With rev-vdW-DF2, we obtain for orthorhombic Se (C222₁) (-3% uniaxial deformation along [010]) a largest Se–ligand distance in the first coordination shell of 2.516 angstrom and a mean transverse normal strain of 1.592 %.